Calculated properties

* Zr4CN3 (P-3m1), (10-12) slab: r2SCAN work function φ 3.23 eV